Simulation summary

Zn₃Al₄ [P6/mmm]
functional: r2SCAN
reflectivity at 450 nm: 90 %
reflectivity at 550 nm: 90 %
reflectivity at 633 nm: 90 %
reflectivity at 650 nm: 90 %

SrNbO3 [Pnma]
functional: r2SCAN
unscreened free-electron (Drude) plasma energy: 4.65 eV
lowest plasmon frequency: 2.22 eV
photon-energy span of the clear window above the plasmon: 2.72 eV
plasmonic figure of merit −ε′/ε″ at 633 nm: 3.6
solar absorptivity of the opaque material: 36 %
luminous transmittance T_lum for a 10 nm thin film: 97 %

Sc₅PS₄ [Immm]
functional: r2SCAN
second-order elastic constant C44: 44.1 GPa
second-order elastic constant C55: 104 GPa
second-order elastic constant C66: 44.7 GPa

Na₂BiAuCl₆ [P1]
functional: r2SCAN shifted to the HSE06 gap + SOC
n(0): 1.93
high-frequency dielectric constant ε∞: 3.71
n at 589 nm: 2.00
long-wavelength birefringence: 0.110
optical birefringence at 589 nm: 0.124
Abbe's number: 15

Hf₄CuGe₄ [C2/m]
functional: r2SCAN
formation enthalpy: -0.63 eV/atom

Ba2ZnTeO6 [R-3m]
functional: GW (G0W0 from r2SCAN)
theoretical minimum direct energy gap: 4.50 eV
quasiparticle weight at the valence band maximum: 0.77
spectral weight of the quasiparticle peak at the CBM: 0.83
theoretical minimum direct band gap with spin-orbit coupling: 4.50 eV

HfMoIr6 [P4/mmm]
functional: r2SCAN
L* value: 84
a* (CIELAB colour): -1
CIE b*: 1
colour coordinate C* (CIELAB): 2

Zr₆RhAs₂ [P6̄2m]
functional: r2SCAN
zirconium 4d density of states at the Fermi energy per eV per zirconium atom: 0.91
rhodium 4d density of states at the Fermi energy per eV per rhodium atom: 0.31
arsenic 4s density of states at the Fermi energy per eV per arsenic atom: 0.009
arsenic 4p density of states at the Fermi energy per eV per arsenic atom: 0.080

Mg₂Cu₄Ga₃ [Cmce]
functional: r2SCAN
volume-normalized absorption cross section of a small nanosphere in water (400–700 nm): 14 μm²/μm³
volume-normalized absorption cross section of a small nanosphere in water (700–1350 nm): 2.7 μm²/μm³

GaAl₃ [Pmmm]
functional: r2SCAN
reflectivity at 450 nm: 92 %
reflectivity at 550 nm: 91 %
reflectivity at 633 nm: 91 %
reflectivity at 650 nm: 90 %

PaHfMoO₆ [P3̄1c]
functional: r2SCAN+U
highest spin moment in any atom-centred sphere: 1.87 μB
average spin splitting in the highest 1 eV of occupied states: 0.012 eV
avg. spin splitting (CBM to CBM + 1 eV): 0.011 eV
energy of the lowest competing magnetic order relative to the lowest altermagnetic order: 0.1 meV per magnetic atom

Ti₂Fe₅SiB₂ [P4/mbm]
functional: r2SCAN
density of states at the Fermi energy: 0.32 per eV per atom

CaPd2Zn2 [I4/mmm]
functional: r2SCAN
optical dielectric constant (real part, 633 nm): -12
imaginary part of the dielectric function at 633 nm: 11

Mg₂Cr₃O₈ [P1̄]
functional: r2SCAN+U
second-order elastic constant C45: 2.9 GPa
second-order elastic constant C46: 0.6 GPa
second-order elastic constant C56: -14.8 GPa

Yb2CdSb2 [Cmc21]
functional: r2SCAN+rVV10
formation enthalpy: -0.92 eV/atom

La₈As₄Se₃S [R3̄m]
functional: r2SCAN+rVV10
L* value: 57
a* (CIELAB colour): -10
CIE b*: -5
colour coordinate C* (CIELAB): 11